Simulation summary

Task: estimate the HISS result for YLuO3 (Pnma) (+4.5% biaxial strain in the (001) plane).
Answer: calculated band gap 6.55 eV

Task: estimate the HISS+SOC result for tetragonal Al1 Cu1 Pd1 Zn1 (P4mm, #99).
Answer: calculated band gap 0.00 eV

Task: estimate the HSE06+D3 result for monoclinic C2 Hg1 N2 S2 (P21/c, #14) (keeping the C2HgN2Se2 lattice).
Answer: calculated band gap 3.87 eV

Task: estimate the HSE06 result for trigonal C4 Cr2 Si1 Ti1 (P3m1, #156).
Answer: calculated band gap 0.00 eV

Q: What does HISS give for orthorhombic F3 K1 Li2 (Immm, #71) (+1.6% (010) biaxial strain, out-of-plane dimension fixed)?
A: The calculated band gap is 10.44 eV.

Task: estimate the DD-r2SCANH result for monoclinic S2 Se4 Sn3 (Cm, #8) (+1.5% (001) biaxial strain, out-of-plane dimension fixed).
Answer: calculated band gap 1.72 eV

Task: estimate the M08-SO result for tetragonal Au1 K1 Se2 (P4/mbm, #127).
Answer: calculated band gap 3.64 eV

Q: What does GW (G0W0@HSE06) give for cubic Hg1 K2 Se1 (Fm-3m, #225)?
A: The calculated band gap is 2.74 eV.

Q: What does HSE06 give for Ag3CuAu2Sn2 (Amm2) (on the lattice of Ag3CuNi2Sn2)?
A: The calculated band gap is 0.00 eV.

Q: What does HSE06 give for hexagonal C2 Si1 Sn1 V4 (P-6m2, #187)?
A: The calculated band gap is 0.00 eV.

Task: estimate the PBEsol result for D022 TaAl3 (-1.5% (100) biaxial strain, out-of-plane dimension fixed).
Answer: calculated band gap 0.00 eV
Experimentally, unstrained TaAl3 (I4/mmm) has a band gap of 0 eV (metallic, no gap).

Q: What does PBEsol+DMFT give for tetragonal N2 Ti1 W1 (I41/amd, #141)?
A: The calculated band gap is 0.00 eV.